Simulation summary

[r2SCAN meta-GGA] L21 Co2VAl, neutral vanadium monovacancy (v_V), V-rich (remark: ends as Co on V's site beside a vacancy of Co): E_form = 3.10 eV
[r2SCAN+rVV10] In2Te5(I) (space group #9), neutral Te monovacancy (V_Te), under Te-rich growth conditions, 4a site at x = 0.49, y = 0.27, z = 0.74: E_form = 0.97 eV
[r2SCAN+U] monoclinic Ni2V2O7 (space group #14), neutral vanadium monovacancy (v_V), 4e site (0.36, 0.74, 0.03), under V-rich conditions: E_form = 10.26 eV
[r2SCAN meta-GGA] orthorhombic TiNiP (space group #62), neutral P monovacancy (V_P), P-rich: E_form = 3.75 eV
[r2SCAN meta-GGA] ThCr2Si2-type SrPd2Sb2 (space group #139), neutral Pd monovacancy (V_Pd), Pd-rich: E_form = 0.83 eV
[r2SCAN meta-GGA] SrScSi4N7 (space group P63mc), neutral Sc vacancy, Sc-rich: E_form = 12.58 eV
[r2SCAN meta-GGA] tetragonal La2BiO2 (space group #139), neutral Bi monovacancy (V_Bi), Bi-rich: E_form = 1.02 eV
[r2SCAN+rVV10] tetragonal Ta2Te (space group #129), neutral Te monovacancy (V_Te), Te-rich: E_form = 1.70 eV
[r2SCAN meta-GGA] tetrataenite (FeNi), neutral Fe monovacancy (V_Fe), Fe-rich: E_form = 1.96 eV
[r2SCAN meta-GGA] orthorhombic Ca3Ti2O7 (space group #36), neutral Ti monovacancy (V_Ti), Ti-rich: E_form = 14.01 eV
[r2SCAN+U] rhombohedral Sr6YFe(BO3)6 (space group #148), neutral Sr monovacancy (V_Sr), Sr-rich: E_form = 10.11 eV
[r2SCAN meta-GGA] monoclinic AlRuO4 (space group #14), neutral O monovacancy (V_O), 4e site (0.15, 0.2, 0.35), under O-rich conditions: E_form = 2.52 eV
[r2SCAN+U] Y2CoMnO6 (space group P21/c), neutral Co vacancy, Co-rich: E_form = 3.44 eV
[r2SCAN+rVV10] Ba2YGaS5 (space group P-1), neutral Y vacancy, Y-rich: E_form = 8.75 eV
[r2SCAN meta-GGA] orthorhombic Y5Pd2In4 (space group #55), neutral Pd monovacancy (V_Pd), Pd-rich: E_form = 2.13 eV
[r2SCAN+rVV10] orthorhombic SrCaMgAs2 (space group #36), neutral Sr monovacancy (V_Sr), Sr-rich: E_form = 4.70 eV